1. gas-phase reaction Hf(N(CH3)2)4 + C6H5OH → Hf(OC6H5)(N(CH3)2)3 + HN(CH3)2, second reactant: a molecular model of a phenolic hydroxyl; surface modeled: an oxidised carbon mask, or a resist: ωB97X-D3(BJ) Hf–N bond distance (reacting bond, first reactant) 2.05 Å, Mayer bond index for the Hf-N bond that reacts in the first reactant 1.04, Hirshfeld atomic charge on hafnium in reactant 1 0.70 e, separation between the H and O atoms of the second reactant's reacting bond 0.96 Å, Mayer's bond order for the reacting hydrogen-oxygen bond in the second-listed reactant 0.96